Computed values

* electron-induced dipolar dissociation of gaseous SiHFBrI into H⁻ and SiFBrI⁺: PBE0-D3(BJ)//ωB97X-D3(BJ) (remark: not checked against measurements) thermochemical reaction threshold ΔE(0 K) 10.82 eV
* Ta–H bond scission on electron attachment to gas-phase TaH giving Ta⁻ and neutral H: ωB97M-V//ωB97X-D3(BJ) (remark: not checked against measurements; includes a large, rough spin-orbit shift; a ground state's spin is unsure; an atom's spin-orbit lowering may be too small) thermochemical reaction threshold ΔE(0 K) 2.55 eV
* gas-phase dissociative electron attachment e⁻ + ZrCl(NMe2) → Zr(NMe2) + Cl⁻: ωB97M-V//ωB97X-D3(BJ) (remark: not checked against measurements; a ground state's spin is unsure) thermochemical reaction threshold ΔE(0 K) 1.59 eV
* gas-phase dissociative ionization e⁻ + SMe → CH3⁺ + S + 2 e⁻, parent molecule: methanethiyl radical: B2GP-PLYP-D3(BJ)//ωB97X-D3(BJ) (remark: not checked against measurements) thermochemical reaction threshold ΔE(0 K) 12.78 eV
* dissociative (e,2e) ionization of gas-phase PH₂(NH₂) to NH₂⁺ and neutral PH₂: B2GP-PLYP-D3(BJ)//ωB97X-D3(BJ) (remark: not checked against measurements) thermochemical reaction threshold ΔE(0 K) 14.21 eV
* electron-induced dipolar dissociation of gaseous SiHFClI into F⁻ and SiHClI⁺: ωB97M-V//ωB97X-D3(BJ) (remark: not checked against measurements) thermochemical reaction threshold ΔE(0 K) 10.66 eV
* dissociative (e,2e) ionization of gas-phase GaH(NH₂)₂ to NH₂⁺ and neutral GaH(NH₂): B2GP-PLYP-D3(BJ)//ωB97X-D3(BJ) (remark: not checked against measurements) thermochemical reaction threshold ΔE(0 K) 14.96 eV
* reaction TaCl₂(OH)(g) + e⁻ → TaCl₂(g) + OH⁻(g): ωB97M-V//ωB97X-D3(BJ) (remark: not checked against measurements; a ground state's spin is unsure; spin-contaminated) thermochemical reaction threshold ΔE(0 K) 3.86 eV
* electron-induced loss of a singly charged chlorine cation from gas-phase Si(SiH₃)Cl₂ leaving neutral Si(SiH₃)Cl and 2 free electrons: CCSD(T)//ωB97X-D3(BJ) (remark: not checked against measurements) thermochemical reaction threshold ΔE(0 K) 16.39 eV
* electron-attachment-induced fragmentation of vapor-phase SeOF into SeF⁻ and neutral O: CCSD(T)//ωB97X-D3(BJ) (remark: not checked against measurements) thermochemical reaction threshold ΔE(0 K) 2.10 eV
* ionizing electron–RuCl(OH) collision in the gas phase that yields the RuCl cation, a neutral OH fragment and 2 free electrons: r2SCAN-D4//ωB97X-D3(BJ) (remark: not checked against measurements) thermochemical reaction threshold ΔE(0 K) 12.02 eV
* I⁻ production by DEA to gas-phase TiCl₃I with TiCl₃ as the neutral fragment: B2GP-PLYP-D3(BJ)//ωB97X-D3(BJ) (remark: not checked against measurements) thermochemical reaction threshold ΔE(0 K) -0.20 eV
* dissociative electron attachment to gas-phase As(SH) giving SH⁻ and As: CCSD(T)//ωB97X-D3(BJ) (remark: not checked against measurements) thermochemical reaction threshold ΔE(0 K) 0.09 eV
* gas-phase dissociative ionization e⁻ + SbH2Ph → SbH2 + Ph⁺ + 2 e⁻: B2GP-PLYP-D3(BJ)//ωB97X-D3(BJ) (remark: not checked against measurements) thermochemical reaction threshold ΔE(0 K) 11.03 eV
* the gas-phase dissociative ionization e⁻ + Si(CF3)F2 → Si(CF3)F + F⁺ + 2 e⁻: B2GP-PLYP-D3(BJ)//ωB97X-D3(BJ) (remark: not checked against measurements) thermochemical reaction threshold ΔE(0 K) 22.40 eV
* gas-phase dissociative electron attachment e⁻ + Ga(NEt2)2 → Ga(NEt2) + NEt2⁻: B2GP-PLYP-D3(BJ)//ωB97X-D3(BJ) (remark: not checked against measurements) thermochemical reaction threshold ΔE(0 K) 0.41 eV
* dissociative (e,2e) ionization of gas-phase AlCl₂(OH) to OH⁺ and neutral AlCl₂: B2GP-PLYP-D3(BJ)//ωB97X-D3(BJ) (remark: not checked against measurements) thermochemical reaction threshold ΔE(0 K) 18.32 eV
* the gas-phase dissociative ionization e⁻ + MoH2F4 → MoHF4⁺ (rearranged) + H + 2 e⁻: B2GP-PLYP-D3(BJ)//ωB97X-D3(BJ) (remark: not checked against measurements; lacks the spin-orbit correction) thermochemical reaction threshold ΔE(0 K) 10.86 eV
* electron-attachment-induced fragmentation of vapor-phase WF₂Cl₄ into WF₂Cl₃⁻ and neutral Cl: ωB97M-V//ωB97X-D3(BJ) (remark: not checked against measurements; far from the other functionals) thermochemical reaction threshold ΔE(0 K) -1.01 eV
* I⁻ production by DEA to gas-phase MoI₄ with MoI₃ as the neutral fragment: r2SCAN-D4//ωB97X-D3(BJ) (remark: not checked against measurements) thermochemical reaction threshold ΔE(0 K) -0.53 eV
* gas-phase dissociative electron attachment e⁻ + Cr(acac)2 → Cr(acac) + acac⁻, acac: acetylacetonato: B2GP-PLYP-D3(BJ)//ωB97X-D3(BJ) (remark: not checked against measurements) thermochemical reaction threshold ΔE(0 K) 2.71 eV
* electron-induced loss of a singly charged bromine cation from gas-phase CoCl₂Br leaving neutral CoCl₂ and 2 free electrons: PBE0-D3(BJ)//ωB97X-D3(BJ) (remark: not checked against measurements) thermochemical reaction threshold ΔE(0 K) 13.17 eV
* gas-phase dissociative ionization e⁻ + iPrOH → OiPr⁺ (rearranged) + H + 2 e⁻, parent molecule: isopropanol: CCSD(T)//ωB97X-D3(BJ) thermochemical reaction threshold ΔE(0 K) 10.16 eV
* gas-phase dissociative ionization e⁻ + GaMe2(NEt2) → GaMe2 + NEt2⁺ (rearranged) + 2 e⁻: r2SCAN-D4//ωB97X-D3(BJ) (remark: not checked against measurements) thermochemical reaction threshold ΔE(0 K) 8.39 eV